crystal & space group & case & method & remark & result \\
\hline
Y2Pt2Te & P-6m2, no. 187 & on the lattice of Y2Ni2Te & DFT (r2SCAN) & doubtful: two programs disagree under PBEsol & Drude plasma energy (mean over directions) 1.553 eV \\
AlB2N3 & I-4m2, no. 119 & at 1.5 GPa & hybrid DFT (HSE06) & - & calculated smallest direct gap 5.011 eV \\